{"formula": "amorphous hydrogenated silicon with 10 at.% hydrogen content (simulated as H₁₂Si₁₀₈)", "case": "reaction Si-Si + H2S → Si-SH + H-Si of one molecule with one Si-Si bond, at one reaction site screened for a low transition-state energy, with a 2.39 Å bond, first shell of attacked Si: 4 Si, of leaving Si: 4 Si at 94°, 120° and 124° from that bond", "xc": "r2SCAN+rVV10", "remark": "a learned potential made the glass; some cells of the glass have a lower form", "ZPE correction to the energy of the unreacted molecule next to the bond (relative to the free gas and bare glass) [eV]": 0.06, "ZPE correction to ΔE_rxn (relative to the separated gas molecule and glass) [eV]": 0.05}